First-principles data

With r²SCAN+rVV10, we obtain for free-standing GeO2(110) (α-PbO2-type parent phase, Pbcn, No. 60, thickness of 8 cation layers) (indexed on a 4.3 × 5.3 × 4.8 Å cell, bare) (remark: not checked against measurements) a cation Bader charge averaged over cation layer 1 on both sides (layer 1 = outermost) of 2.52 e, a cation Bader charge averaged over cation layer 2 on both sides (layer 1 = outermost) of 2.59 e, a cation Bader charge averaged over cation layer 3 on both sides (layer 1 = outermost) of 2.59 e and a cation Bader charge averaged over cation layer 4 on both sides (layer 1 = outermost) of 2.59 e.